DFT results

Within r2SCAN+SOC, a (001)-oriented orthorhombic TiHfN2 surface (Pmmn, no. 59) (d_slab = 6.2 Å) is found to have a work function φ of 3.4 eV. The (100) surface of RuO2 (P42/mnm) (6.7 Å film) was studied in PBEsol, where its work function φ equals 5.7 eV. In the lab, RuO2 (tetragonal, P42/mnm) shows a work function of 5.2 eV. A 2D form of NbSSe was studied in PW91 (remark: doubtful), where its work function φ equals 5.9 eV. Within PBEsol, the (010) surface of orthorhombic PtSi (Pnma) (7.2 Å film) is found to have a work function φ of 4.9 eV. In experiments on PtSi (Pnma), the work function is 5.4 eV (approximate mid-value of reported values). a (10-10)-oriented Mg2Sr Laves phase surface (d_slab = 5.6 Å) was studied in PBE, where its work function φ equals 2.7 eV. Within PBE, a (111)-oriented slab of In3Y (t ≈ 11 Å, outermost In atoms replaced with Pd) is found to have a work function φ of 3.3 eV. Within PBE, a (10-10)-oriented hexagonal TlYMg surface (P-62m, no. 189) (d_slab = 13.1 Å) is found to have a work function φ of 3.4 eV. The (001) surface of FeB-type TiSi (Pnma) (5.0 Å film) was studied in r²SCAN, where its work function φ equals 4.4 eV.